Computed values

| Formula | Symmetry | Method | Elastic stiffness constant C13 [GPa] | Elastic stiffness constant C33 [GPa] | Elastic stiffness constant C44 [GPa] | Poisson's ratio (Hill) | Polycrystalline longitudinal sound velocity [km/s] | Aggregate shear-wave velocity V_S [km/s] |
|---|---|---|---|---|---|---|---|---|
| MgAl2Se4 | I-4, no. 82 | SOGGA | 31.80 | 48.64 | 29.74 | 0.281 | 3.996 | 2.204 |
| CsCaH2F | P4/mmm, no. 123 | GGA-PBEsol | 17.66 | 104.1 | 22.72 | 0.207 | 4.283 | 2.603 |